Calculated properties

Ba3Bi2P4 in C2/c
functional: DFT-r2SCAN
crystal density: 5.350 g/cm^3
nearest-neighbor distance averaged over all atoms: 2.814 angstrom
a: 14.07 angstrom
unit-cell edge length b: 12.44 angstrom
unit-cell edge length c: 6.768 angstrom
∠(a, c) of the conventional cell: 90.63 degrees

monoclinic CdSr2O3 in C2/c, No. 15
functional: DFT-HSE06
crystal density: 5.939 g/cm^3
nearest-neighbor distance averaged over all atoms: 2.429 angstrom
a: 6.083 angstrom
unit-cell edge length b: 10.67 angstrom
unit-cell edge length c: 6.103 angstrom
∠(a, c) of the conventional cell: 108.6 degrees

tetragonal FeRh2Ag in P4/mmm, No. 123
functional: DFT-PBEsol
remark: not the ground state
crystal density: 11.29 g/cm^3
nearest-neighbor distance averaged over all atoms: 2.558 angstrom
a: 2.684 angstrom
unit-cell edge length c: 7.547 angstrom
Rh-site bond length averaged over the 12 nearest neighbours: 2.682 angstrom

monoclinic Nb4S6TeSe in Pm, No. 6
functional: r2SCAN+D3(BJ)
crystal density: 5.165 g/cm^3
nearest-neighbor distance averaged over all atoms: 2.500 angstrom
a: 5.860 angstrom
unit-cell edge length b: 3.375 angstrom
unit-cell edge length c: 12.68 angstrom
∠(a, c) of the conventional cell: 98.88 degrees

orthorhombic ZrSi4C3Ge2 in Imm2, No. 44
functional: r2SCAN+rVV10
crystal density: 4.360 g/cm^3
nearest-neighbor distance averaged over all atoms: 2.016 angstrom
a: 3.140 angstrom
unit-cell edge length b: 3.310 angstrom
unit-cell edge length c: 28.21 angstrom
Zr-site bond length averaged over the 2 nearest neighbours: 2.178 angstrom

HfAu4Ag in C2/m
functional: DFT-PBEsol
crystal density: 16.94 g/cm^3
nearest-neighbor distance averaged over all atoms: 2.842 angstrom
a: 9.256 angstrom
unit-cell edge length b: 3.755 angstrom
unit-cell edge length c: 6.421 angstrom
∠(a, c) of the conventional cell: 109.3 degrees

AgZnAlSe3 in Cc
functional: DFT-HSE06
crystal density: 4.979 g/cm^3
nearest-neighbor distance averaged over all atoms: 2.432 angstrom
a: 7.147 angstrom
unit-cell edge length b: 12.27 angstrom
unit-cell edge length c: 7.134 angstrom
∠(a, c) of the conventional cell: 111.3 degrees

orthorhombic Mg2Zn2SSe2Te in Amm2, No. 38
functional: DFT-HSE06
crystal density: 4.071 g/cm^3
nearest-neighbor distance averaged over all atoms: 2.482 angstrom
a: 4.153 angstrom
unit-cell edge length b: 8.305 angstrom
unit-cell edge length c: 11.75 angstrom
Mg-site bond length averaged over the 4 nearest neighbours: 2.583 angstrom

monoclinic Pd3Pt3Al8 in P2/m, No. 10
functional: DFT-r2SCAN
crystal density: 8.149 g/cm^3
nearest-neighbor distance averaged over all atoms: 2.498 angstrom
a: 5.959 angstrom
unit-cell edge length b: 4.043 angstrom
unit-cell edge length c: 9.799 angstrom
∠(a, c) of the conventional cell: 104.8 degrees

rhombohedral TlSbF6 in R-3m, No. 166, started as C2/m
functional: DFT-HSE06
crystal density: 5.053 g/cm^3
nearest-neighbor distance averaged over all atoms: 2.039 angstrom
a: 7.892 angstrom
unit-cell edge length c: 8.044 angstrom
minimum Tl–neighbor distance d_min: 3.031 angstrom

Fe3AlB4 in Pmmm
functional: DFT-PBEsol
crystal density: 5.983 g/cm^3
nearest-neighbor distance averaged over all atoms: 1.950 angstrom
a: 2.757 angstrom
unit-cell edge length b: 2.946 angstrom
unit-cell edge length c: 8.125 angstrom
mean radius of the first coordination shell around the iron site: 2.165 angstrom

tetragonal OF2 in P4_2/mnm, No. 136
functional: r2SCAN+D3(BJ)
remark: doubtful
crystal density: 2.307 g/cm^3
a: 5.602 angstrom